Relaxed structures from a DFT study of randomly placed Si vacancies in RhSi (Pnma); 12.0 per 100 lattice sites, or 24% of the Si sites

They can include metastable forms, forms that only their symmetry keeps from distorting, and reference structures, such as a clean host or a free molecule. Many lattices were held, and may come from another functional. Learned potentials proposed many of the starting structures, and made any amorphous part.

A periodic cell (100 Rh and 76 Si atoms), relaxed in PBEsol with the lattice free:
176
Lattice="-5.0061 10.9763 0.8903 -11.0906 -6.4267 -6.2764 -6.1371 -2.3231 12.708" pbc="T T T"
Rh -11.405 -5.482 -5.532
Rh -10.855 -3.076 -4.234
Rh -10.581 -0.193 -4.05
Rh -13.551 5.481 -3.959
Rh -13.492 2.678 -3.713
Rh -13.702 -2.933 -3.583
Rh -13.462 -0.158 -3.58
Si -10.49 -5.255 -3.292
Si -9.095 -1.975 -3.086
Si -11.803 4.265 -2.803
Si -11.813 1.324 -2.663
Si -11.86 -1.702 -2.602
Si -9.77 5.879 -2.251
Si -13.945 -4.689 -2.165
Rh -8.76 -4.011 -2.177
Si -15.377 2.691 -2.192
Si -9.63 2.807 -2.057
Si -15.302 -0.113 -1.999
Si -9.763 -0.057 -1.764
Rh -5.786 -0.749 -1.662
Rh -11.726 -3.926 -1.622
Rh -13.678 4.226 -1.271
Rh -7.982 4.37 -1.195
Rh -7.991 7.232 -1.231
Rh -13.644 1.385 -1.08
Rh -13.637 -1.561 -0.975
Rh -8.121 -1.543 -0.954
Rh -8.041 1.303 -0.992
Rh -16.552 4.221 -0.817
Rh -10.822 7.3 -0.698
Rh -16.527 1.383 -0.552
Rh -10.811 4.364 -0.608
Rh -5.192 4.506 -0.528
Rh -10.932 -1.533 -0.368
Rh -10.884 1.482 -0.396
Si -3.875 -0.441 -0.204
Si -9.699 -3.592 -0.079
Rh -13.551 -5.572 -0.027
Si -6.993 8.877 0.216
Si -18.315 2.749 0.324
Si -6.889 2.893 0.319
Si -12.512 5.863 0.31
Si -12.571 2.964 0.449
Rh -5.741 0.76 0.515
Si -3.462 3.045 0.48
Si -6.926 5.853 0.45
Si -12.705 -3.215 0.553
Si -12.572 -0.068 0.58
Si -3.542 6.053 0.61
Rh -11.171 -5.159 0.866
Rh -5.833 -2.02 0.891
Si -14.695 4.337 0.864
Si -9.196 7.395 0.974
Si -14.793 -1.473 1.146
Si -14.8 1.486 1.12
Si -8.995 4.374 1.075
Si -9.11 1.504 1.189
Rh -8.446 -2.411 1.451
Si -14.929 -4.505 1.59
Rh -3.204 0.969 1.686
Rh -16.512 2.989 1.868
Rh -5.266 8.933 1.897
Rh -10.804 2.998 2.039
Rh -5.266 3.086 1.957
Rh -10.77 5.803 1.951
Rh -16.652 -2.846 2.145
Rh -16.6 0.009 2.073
Rh -7.635 0.042 2.078
Rh -10.991 -2.742 2.164
Rh -5.207 5.871 2.195
Rh -10.845 0.141 2.276
Si -1.415 -0.428 2.359
Rh -8.075 8.985 2.403
Rh -19.456 2.985 2.504
Rh -13.508 5.767 2.503
Rh -7.919 2.942 2.613
Rh -13.663 3.017 2.619
Rh -8.025 6.018 2.554
Rh -13.039 -5.34 2.695
Rh -13.74 0.074 2.723
Rh -13.765 -2.777 2.75
Si -5.384 0.946 2.87
Si -10.548 -4.987 3.111
Si -4.953 -2.009 3.066
Si -9.238 -1.277 3.324
Si -11.871 7.306 3.382
Si -17.763 1.64 3.495
Si -6.397 7.479 3.522
Si -11.967 1.673 3.659
Si -17.771 -1.338 3.753
Si -12.037 -1.347 3.754
Rh -3.299 -0.554 4.01
Rh -8.833 -3.528 4.07
Si -15.655 3.109 4.091
Si -4.619 3.699 4.058
Rh -14.659 -6.651 4.23
Si -9.77 5.882 4.181
Si -15.691 -2.791 4.343
Si -15.632 0.122 4.289
Si -9.499 3.052 4.385
Rh -11.467 4.264 4.35
Rh -6.133 -0.46 4.54
Rh -8.695 0.719 4.549
Rh -11.664 -3.582 4.654
Rh -14.092 -4.253 5.058
Rh -19.613 1.557 5.101
Rh -13.924 4.55 5.126
Rh -8.284 7.547 5.07
Rh -13.919 1.67 5.193
Rh -13.948 -1.323 5.302
Si -7.867 -1.818 5.449
Rh -19.587 -1.345 5.414
Rh -7.484 3.219 5.61
Rh -16.739 4.533 5.593
Rh -11.059 7.498 5.6
Rh -16.739 1.655 5.681
Rh -4.991 2.014 5.736
Rh -16.845 -4.168 5.831
Rh -5.353 4.961 5.826
Rh -16.772 -1.299 5.907
Rh -11.113 1.822 5.854
Rh -11.25 -1.223 5.978
Si -4.503 -0.318 6.192
Si -13.443 -6.506 6.273
Si -15.91 -6.245 6.298
Si -10.111 -3.387 6.319
Si -7.057 1.009 6.38
Rh -9.468 5.155 6.43
Si -9.486 0.14 6.625
Si -12.762 6.06 6.596
Si -12.816 3.218 6.735
Si -12.927 0.216 6.836
Si -13.053 -2.958 6.889
Si -18.356 -2.812 6.998
Rh -6.091 -1.842 7.114
Si -9.212 2.674 7.118
Si -18.494 1.441 7.195
Si -15.02 4.673 7.229
Si -7.268 5.137 7.191
Rh -11.69 -4.94 7.323
Si -20.888 1.636 7.316
Si -9.309 7.677 7.252
Si -14.992 1.747 7.399
Si -15.003 -1.217 7.531
Rh -14.404 -4.842 7.596
Rh -8.869 -1.918 7.615
Rh -16.77 3.181 8.225
Rh -11.178 0.526 8.328
Rh -5.641 0.593 8.284
Rh -11.117 6.255 8.32
Rh -16.76 0.334 8.433
Rh -11.119 3.405 8.387
Rh -11.418 -2.396 8.568
Rh -8.351 0.807 8.553
Si -7.246 -3.128 8.785
Rh -13.949 6.197 8.785
Rh -13.968 3.33 8.936
Rh -13.928 0.373 9.041
Rh -8.334 3.62 9.041
Rh -8.354 6.435 8.971
Rh -13.928 -2.448 9.21
Si -5.264 -1.553 9.442
Si -10.917 -4.599 9.511
Si -9.743 -0.878 9.633
Si -12.199 1.864 9.95
Si -6.74 2.038 9.948
Si -12.282 4.862 9.896
Rh -9.157 -3.152 10.273
Si -10.087 3.51 10.585
Si -10.141 6.432 10.572
Rh -11.664 -0.328 10.863
Rh -6.42 -0.132 10.896
Rh -8.754 -0.794 11.703
Rh -8.499 2.197 11.769
Rh -11.414 7.92 11.903
Rh -11.338 4.999 12.103

A periodic cell (100 Rh and 76 Si atoms), relaxed in PBEsol with the lattice free:
176
Lattice="6.0269 -8.6663 -6.45 -10.5537 -7.7441 -0.0493 -5.7922 5.707 -12.5923" pbc="T T T"
Rh -5.219 -5.205 -17.677
Rh -6.888 -9.647 -17.128
Rh -2.44 -5.047 -17.084
Si -6.746 -7.296 -16.859
Rh -2.676 -2.296 -16.904
Rh -9.391 -10.135 -16.39
Si -11.342 -8.802 -16.382
Si -6.344 -3.693 -16.185
Si -0.883 -3.523 -16.08
Si -9.296 -6.597 -15.838
Si -11.93 -6.271 -15.711
Si -4.187 -5.351 -15.429
Si 1.395 -4.695 -15.436
Si -4.385 -2.124 -15.299
Rh -6.435 -5.822 -15.117
Rh -7.773 -8.349 -14.895
Rh -10.778 -4.229 -14.913
Rh -2.624 -0.387 -14.652
Rh -7.447 -10.962 -14.566
Rh -2.298 -6.467 -14.58
Rh -4.784 -7.966 -14.475
Rh -2.635 -3.693 -14.459
Rh -8.041 -3.453 -14.492
Rh -8.12 -0.497 -14.536
Rh -13.397 -4.9 -14.378
Rh -10.476 -8.16 -14.193
Rh 0.475 -6.288 -13.98
Rh -5.333 -0.324 -14.005
Rh -5.623 2.601 -14.009
Rh 0.223 -3.398 -13.851
Rh -5.385 -3.692 -13.735
Rh -8.754 -5.943 -13.641
Si -11.561 -0.38 -13.412
Si -6.34 -9.329 -13.152
Si -6.205 -12.332 -13.052
Si -12.067 -6.695 -13.124
Si -1.535 -1.955 -13.084
Si -6.971 -1.854 -13.053
Si -1.225 -7.759 -12.974
Si -5.923 -6.331 -12.966
Rh -12.969 -2.347 -13.039
Si -7.164 1.014 -13.025
Si -1.383 -5.024 -12.931
Si -9.653 -3.928 -12.832
Si -3.398 -9.162 -12.643
Si -8.619 -8.064 -12.549
Si -8.441 -10.956 -12.366
Si -3.587 -0.446 -12.383
Si -9.406 2.357 -12.38
Si 2.243 -6.206 -12.346
Rh -11.743 -4.569 -12.259
Si -14.878 -1.2 -12.339
Si -3.852 2.745 -12.256
Si -7.297 -4.218 -12.157
Si -3.499 -3.597 -12.238
Rh -10.456 -1.954 -11.912
Rh -5.006 -10.741 -11.498
Rh -10.236 -9.598 -11.465
Rh -5.058 -7.946 -11.481
Rh -10.378 -6.768 -11.458
Rh 0.565 -7.849 -11.413
Rh 0.453 -4.833 -11.359
Rh -5.15 -2.009 -11.437
Rh -10.818 0.721 -11.444
Rh -5.362 1.007 -11.392
Rh -5.693 3.907 -11.303
Rh -7.552 -6.389 -11.191
Rh -5.125 -4.965 -11.136
Rh -2.199 -10.654 -10.989
Rh -7.328 -12.411 -10.865
Rh -7.461 -9.298 -10.867
Rh -7.847 -2.16 -10.877
Rh -8.122 0.754 -10.906
Rh -2.202 -7.919 -10.801
Rh -2.435 -1.927 -10.792
Rh -2.61 1.083 -10.81
Rh -2.289 -4.982 -10.727
Rh -13.505 -3.684 -10.574
Rh -9.514 -4.309 -10.451
Si -11.447 -2.745 -9.958
Si -3.9 -6.57 -9.93
Si -11.54 -5.289 -9.862
Si -9.826 -0.778 -9.926
Si -6.368 -0.614 -9.874
Si -0.407 -9.49 -9.752
Si -0.518 -6.409 -9.809
Si -0.712 -3.382 -9.815
Si -0.794 -0.383 -9.802
Si -6.669 2.304 -9.79
Si -4.128 -9.568 -9.65
Si -6.604 -4.008 -9.608
Si -5.364 -12.134 -9.506
Si -6.373 -7.507 -9.434
Si -9.178 -9.556 -9.238
Si 1.545 -7.918 -9.223
Si -4.239 -1.984 -9.217
Si -4.372 1.024 -9.179
Si 1.525 -4.88 -9.139
Rh -2.171 -12.11 -8.714
Rh -8.041 -5.862 -8.524
Rh 3.433 -9.021 -8.374
Rh -7.347 -11.135 -8.309
Rh -8.194 -0.495 -8.258
Rh -2.235 -9.377 -8.237
Rh -2.345 -6.495 -8.179
Rh -5.198 -5.738 -8.208
Rh -13.332 -5.25 -8.19
Rh -8.283 -3.168 -8.236
Rh -2.615 -0.401 -8.184
Rh -4.127 -13.747 -8.14
Rh 3.393 -6.229 -8.114
Rh -2.469 -3.275 -8.137
Rh -10.698 -2.062 -7.838
Rh -4.503 -11.009 -7.65
Rh -7.669 -8.451 -7.75
Rh -10.387 -8.091 -7.699
Rh -10.582 -5.019 -7.717
Rh 0.571 -9.323 -7.553
Rh -4.789 -8.327 -7.611
Rh 0.519 -6.435 -7.624
Rh 0.35 -3.353 -7.629
Rh -5.338 -3.185 -7.577
Rh -5.42 -0.426 -7.618
Si -1.21 -11.034 -6.839
Si -7.115 -4.591 -6.841
Si -5.795 -12.713 -6.68
Si -1.211 -7.94 -6.656
Si -1.426 -4.901 -6.728
Si -12.07 -6.601 -6.597
Si -7.092 -1.871 -6.622
Si -1.31 -1.842 -6.561
Rh -1.648 -13.47 -6.503
Si 2.402 -7.788 -6.514
Si -6.287 -9.813 -6.435
Rh 5.106 -8.024 -6.397
Si -6.367 -6.95 -6.368
Si -9.153 -6.449 -6.391
Si 2.157 -3.704 -6.157
Si -3.623 -6.609 -6.136
Si -9.414 -3.437 -6.128
Si -3.398 -9.446 -5.99
Si -3.542 -3.436 -5.98
Si -3.658 -0.518 -5.962
Rh -5.296 -5.025 -5.384
Rh -4.087 -13.53 -5.299
Rh 0.399 -5.033 -5.169
Rh 0.48 -7.867 -5.01
Rh -5.383 -2.075 -4.987
Rh -4.871 -11.016 -4.893
Rh -10.704 -7.581 -4.889
Rh -10.86 -4.901 -4.892
Rh 0.461 -2.295 -4.909
Rh -7.925 -7.716 -4.831
Rh 3.264 -5.361 -4.841
Rh -8.098 -4.891 -4.778
Rh -2.17 -10.92 -4.674
Rh -5.105 -8.109 -4.717
Rh -2.322 -7.913 -4.453
Rh -2.561 -5.061 -4.546
Rh -2.439 -1.902 -4.468
Rh -7.427 -10.325 -4.439
Rh -2.707 1.021 -4.392
Si -0.881 -3.708 -3.63
Si -0.631 -6.397 -3.542
Si -6.283 -3.812 -3.528
Si 1.604 -4.394 -3.091
Rh -4.746 -5.656 -2.883
Si -0.643 -1.381 -2.875
Si -6.942 -8.46 -2.79
Si -11.406 -6.593 -2.84
Si -4.035 -7.807 -2.614
Rh -7.509 -6.106 -2.469
Rh -9.473 -7.898 -2.004
Rh -2.604 -3.286 -1.924
Rh -5.415 -3.539 -1.289
Si -1.678 -1.692 -0.251
